1. a-InGaZnO4 (cooling rate 3 K/ps), O atom (neighbours Ga at 1.83 Å (which has 4 O), Zn at 1.92 Å (4 O), Zn at 1.93 Å (4 O)), sample 1, generated by quenching, no defect introduced, smeared by 1 eV, energy axis anchored to the peak position measured for ZnO: r²SCAN with a full core hole (remark: not checked against measurements; a learned potential made the glass) peak cross-section of the O K-edge absorption (1st of 2 peaks) 1.20 Mb, peak cross-section of the O K-edge absorption (2nd of 2 peaks) 0.38 Mb